Computed values

Compound & Space group & Theory & Result \\
\hline
HfZrSe10 & Amm2, no. 38 & r²SCAN+D3(BJ) & mean distance from Hf to its 8 nearest neighbours 2.723 Å \\
Hf3ZrNi2Ge2Si2 & Cm, no. 8 & r²SCAN & mean distance from Hf to its 8 nearest neighbours 2.829 Å; mean distance from Zr to its 8 nearest neighbours 2.803 Å \\
Hf3Zr3Fe8In2 & Cm & r²SCAN & mean distance from Hf to its 8 nearest neighbours 2.678 Å; mean distance from Zr to its 8 nearest neighbours 2.706 Å \\
HfTiRh6In4 & Amm2 & r²SCAN & mean distance from Hf to its 8 nearest neighbours 2.722 Å \\
HfZr3Se12 & Cm, no. 8 & HSE06+D3 & mean distance from Hf to its 8 nearest neighbours 2.748 Å; mean distance from Zr to its 8 nearest neighbours 2.766 Å \\
MgHf3Ti2Ni6 & Immm, no. 71 & r²SCAN & mean distance from Hf to its 8 nearest neighbours 2.687 Å \\
HfZr5Fe8In2 & C2/m, no. 12 & r²SCAN & mean distance from Hf to its 8 nearest neighbours 2.672 Å; mean distance from Zr to its 8 nearest neighbours 2.705 Å \\